First-principles data

We ran EAM (force field) on Pt4CuAl3 (space group P2/m) (remark: doubtful: it relaxed to a cell whose proportions differ from the given one's by over 8%) and found that its lowest optical phonon at the zone centre (negative if imaginary) is 52.42 cm⁻¹.
We ran GGA-PBEsol on SnGeTe2 (space group P4/mmm) and found that its theoretical band gap is 0.0 eV.
When BaZn2 (space group C2/c) is calculated with PET-MAD-S 1.6 (machine-learned potential), the volume is 26 Å³ per atom.
When α-quartz germanium(IV) oxide (+0.75% [1-100] uniaxial strain) is calculated with GLLB-SC (remark: doubtful), the hole mass (harmonic mean over directions) is 4.466 m_e.
When In2ZrI6 (space group R-3) is calculated with r2SCAN+rVV10, the density is 4.969 g/cm³, the mean distance to the nearest neighbour is 2.987 Å, the lattice constant a is 8.054 Å, the lattice constant c is 19.32 Å and the mean distance from the I site to its first shell of neighbours is 2.869 Å.
When LiScTiCoCu2Al3 (space group Pm) is calculated with PET-OMat-S (machine-learned potential), the energy of formation is -0.3 eV per atom.
We ran G0W0+BSE on LHO (La2Hf2O7) (space group C2/m) and found that its refractive index at 589 nm with excitons is 1.958.
When K2BaIrO4 (space group I-4m2) ((001) biaxial strain, ε = +2%) is calculated with GGA-PBEsol, the largest spin moment on one atom is 1.114 μB and the mean in-plane stress, positive in tension is 3.369 GPa.
We ran r²SCAN on ScNbN2 (space group P-6m2) and found that its density is 6.277 g/cm³, its mean distance to the nearest neighbour is 2.202 Å, its lattice constant a is 3.093 Å and its lattice constant c is 21.19 Å.
When CaTiPb2O6 (space group F-43m) (in the unit cell of SrTiPb2O6) is calculated with EV93 (remark: doubtful), the hole mass (harmonic mean over directions) is 1.461 m_e.
We ran OFR2 on Fe7Co5PtNi (space group P4mm) (under 5 GPa pressure) and found that its net moment is 2.1 μB per atom.
We ran r²SCAN on Y3Pd2Al7 (space group R-3m) (-1% [0001] uniaxial strain) and found that its volume is 19 Å³ per atom.
When Ag2Zn2AlGaSe6 (space group P1) (-4.5% [010] uniaxial strain) is calculated with HSE, the longest distance from Ag to its first shell of neighbours is 2.652 Å and the mean transverse strain is 1.527 %.
We ran r²SCAN on Mg2V3O8 (space group C2/m) and found that its largest spin moment on one atom is 0.979 μB.
We ran LDA on Zr2WGe6 (space group C222) and found that its volume is 16 Å³ per atom.
We ran r²SCAN on YCuSi (space group P4/nmm) and found that its lowest optical phonon at the zone centre (negative if imaginary) is 106.9 cm⁻¹.